Yb3Fe5O12 (Ia-3d): theory against experiment

Density
- calculated, r²SCAN+U: 7.08 g/cm³
- calculated, r2SCAN: 7.15 g/cm³
- measured: 7.06 g/cm³ (garnet, X-ray density)
- measured: 7.082 g/cm³ (garnet)

Net moment
- calculated, r2SCAN: 0.1 μB/atom
- calculated, r²SCAN+U: 0.1 μB/atom
- measured: 0.00345 μB (saturation moment per atom, garnet, 0 K)